Simulation summary

Formula; Symmetry; Functional; Result
NbVO4; P21/c; r2SCAN+U; avg. spin mag. moment per V (own + induced) 2 μB
Rb2NiPt2O6; C2/m; r2SCAN+U; avg. spin mag. moment per Ni (own + induced) 2 μB
monoclinic Y2WCrC3; Cm, No. 8; DFT-r2SCAN; avg. spin mag. moment per Cr (own + induced) 0.92 μB
KAg2MoCl8; P-1; DFT-r2SCAN; avg. spin mag. moment per Mo (own + induced) 1 μB
KLiFeCl4; P21; r2SCAN+U+rVV10; avg. spin mag. moment per Fe (own + induced) 4 μB
Sr6YMn(BO3)6; P-1; r2SCAN+U; avg. spin mag. moment per Mn (own + induced) 4 μB
K2NiF4-type K2FeF4; -; r2SCAN+U; avg. spin mag. moment per Fe (own + induced) 4 μB
triclinic Fe(CO3)(SO4); P-1, No. 2; r2SCAN+U+rVV10; avg. spin mag. moment per Fe (own + induced) 4 μB
monoclinic NaPb2MnF11; C2/m, No. 12; r2SCAN+U; avg. spin mag. moment per Mn (own + induced) 5 μB
cubic Cs2TlFeF6; Fm-3m, No. 225; r2SCAN+U; avg. spin mag. moment per Fe (own + induced) 5 μB
monoclinic BaNi(SeO3)2; C2/c, No. 15; r2SCAN+U; avg. spin mag. moment per Ni (own + induced) 2 μB
tetragonal GdYCu2O2S2; P4mm, No. 99; DFT-r2SCAN; avg. spin mag. moment per Gd (own + induced) 7 μB
monoclinic AgPdF6; Cc, No. 9; DFT-r2SCAN; avg. spin mag. moment per Ag (own + induced) 1 μB
LiCaWF8; I-4; r2SCAN+U; avg. spin mag. moment per W (own + induced) 1 μB
cubic La3Tl; Pm-3m, No. 221; DFT-r2SCAN; avg. spin mag. moment per La (own + induced) 0.38 μB
trigonal InCrWO6; P-31c, No. 163; r2SCAN+U; avg. spin mag. moment per Cr (own + induced) 3 μB